DFT results

We ran PET-OMAD-S (machine-learned potential) on Cu<sub>2</sub>HgPbTe<sub>4</sub> (copper mercury lead telluride) (I-42m) and found that its B<sub>0</sub> is 47 GPa.
We ran MACE-MPA-0 (machine-learned potential) on the Zr-Cd-Ag compound Zr<sub>4</sub>CdAg (P4/mmm) and found that its B<sub>0</sub> is 85 GPa.